Computed values

| Formula | Symmetry | Method | Unit cell dimension a [Å] | lab value |
|---|---|---|---|---|
| B2 titanium nickelide | Pm$\bar{3}$m | revPBE+D3 | 2.950 | a = 3.01 Å (A2, probably ordered as B2 type) |